DFT results

At the r2SCAN+rVV10 level, the reaction Si-O + HCl → Si-Cl + H-O of one molecule with one Si-O bond in amorphous phase of Si₄O₅N₂ (at the transition state for one 1.63 Å bond selected for low TS energy, attacked Si coordinated to 3 O and 1 N, leaving O to 2 Si at 131° to that bond) (remark: a learned potential made the glass; the attacked bond doesn't fully break) shows a QTAIM charge of the attacked Si center of 3.18 e, a QTAIM charge of the leaving O atom of -1.56 e, a net atomic charge of the molecule's Cl from Bader analysis of -0.72 e and a Bader charge on the transferred H atom of 0.66 e.

At the r2SCAN+rVV10 level, the reaction Si-O + HBr → Si-Br + H-O of one molecule with one Si-O bond in OSG network (SiCOH) of composition Si₃₀C₁₀O₅₅H₃₀ with a third as many CH3 groups as silicon atoms (before the reactant molecule is introduced, at a 1.61 Å bond chosen as representative, target Si bound to 4 O, leaving-group O shared by 2 Si with a bridging angle of 138°) (remark: the glass is a bond-switching model) shows a QTAIM charge of the attacked Si center of 3.26 e and a QTAIM charge of the leaving O atom of -1.64 e.

According to r2SCAN+rVV10, the reaction Si-H + H2 → Si-H + H2 of one molecule with one Si-H bond in silicon-rich amorphous SiN:H containing 13 at.% hydrogen (modeled as Si₅₂N₅₆H₁₆) (at one 1.48 Å bond picked for a low product, with the attacked Si bonded to 2 H and 2 N, and the leaving H to 1 Si, in the product) (remark: the glass is a bond-switching model) has a QTAIM charge of the attacked Si center of 2.90 e and a Bader charge of the molecule's attacking hydrogen of -0.68 e.

At the r2SCAN+rVV10 level, the reaction Si-O + HBr → Si-Br + H-O of one molecule with one Si-O bond in amorphous phase of Hf₂Si₂O₅N₂ (transition structure for one 1.67 Å bond taken as typical, between an attacked Si with 2 O and 2 N nearest neighbours and a leaving O with 2 Si at 129° to the bond) (remark: a learned potential made the glass; other bonds change too; the highest of 2 saddles) shows a QTAIM charge of the attacked Si center of 3.14 e, a QTAIM charge of the leaving O atom of -1.57 e, a net atomic charge of the molecule's Br from Bader analysis of -0.44 e and a Bader charge on the transferred H atom of 0.38 e.

According to r2SCAN+rVV10, the reaction Si-OH + HBr → Si-Br + H2O of one molecule with one Si-OH bond in amorphous SiO2 with one OH group to six Si (modelled as Si36O75H6) (at one 1.61 Å bond picked as typical, with the attacked Si bonded to 4 O, and the leaving O to 1 H and 1 Si at an angle of 120° to the bond, in the product) (remark: the glass is a bond-switching model) has a QTAIM charge of the attacked Si center of 3.15 e and a net atomic charge of the molecule's Br from Bader analysis of -0.68 e.

At the r2SCAN+rVV10 level, the reaction Si-C + H2S → Si-SH + H-C of one molecule with one Si-C bond in organosilicate glass (SiCOH) with 25% of its bridges as Si-CH₂-Si (Si₃₂C₁₆O₄₈H₃₂ model) (one 1.85 Å Si–C bond chosen for a low transition state, attacked Si bonded to 2 O and 2 C, leaving C bonded to 2 H and 2 Si at 106°, 111° and 114° to the bond, before the molecule arrives) (remark: the glass is a bond-switching model) shows a QTAIM charge of the attacked Si center of 3.04 e and a QTAIM charge of the leaving C atom of -1.46 e.

At the r2SCAN+rVV10 level, the reaction Si-N + CH3OH → Si-OCH3 + H-N of one molecule with one Si-N bond in amorphous phase of Si₂N₂O (at one 1.73 Å bond picked for a low transition state, with the attacked Si bonded to 1 O and 3 N, and the leaving N to 3 Si at angles of 93° and 156° to the bond, with the molecule beside it, before it reacts) (remark: a learned potential made the glass; other bonds change too) shows a QTAIM charge of the attacked Si center of 3.09 e, a QTAIM charge of the leaving N atom of -2.31 e, a net atomic charge of the molecule's O from Bader analysis of -1.32 e and a Bader charge on the transferred H atom of 0.65 e.

According to r2SCAN+rVV10, the reaction Si-O + H2 → Si-H + H-O of one molecule with one Si-O bond in amorphous phase of Zn₂SiO₄ (at one 1.65 Å bond picked for a low product, with the attacked Si bonded to 4 O, and the leaving O to 1 Si and 2 Zn at angles of 91° and 111° to the bond, in the product) (remark: a learned potential made the glass; other bonds change too; reducing the cations instead may be far more favourable) has a QTAIM charge of the attacked Si center of 3.13 e, a QTAIM charge of the leaving O atom of -1.25 e, a Bader charge of the molecule's attacking hydrogen of -0.67 e and a Bader charge on the transferred H atom of 0.62 e.